Computed values

prereaction complex for the ligand exchange MoF6(g) + Al(CH3)2Cl(g) → MoClF5(g) + Al(CH3)2F(g), in the singlet electronic state
functional: PW6B95-D3(BJ)//ωB97X-D3(BJ)
remark: not checked against measurements
enthalpy at 298 K relative to the separated reactants: -26.7 kJ/mol